Compound, Symmetry, System, Functional, Result
tetragonal ordered Al0.8Ga0.2As, "I-4, No. 82", -, PET-MAD-S 1.6 (machine-learned potential), volume 22.9 Å^3/atom
monoclinic C2H6Hg, "P21/c, No. 14", +1.12% shear strain between [001] and [010], HSE06+D3, calculated min. direct gap 5.349 eV; energy relative to the unstrained structure 0.012 meV atom⁻¹; shear stress 0.058 GPa
rhombohedral Pt4GeTe5, "R-3m, No. 166", -, r2SCAN, volume 22.0 Å^3/atom
rhombohedral ZnSnGe2O6, "R3, No. 146", R3 order with 58% unlike pairs, r2SCAN, volume 11.1 Å^3/atom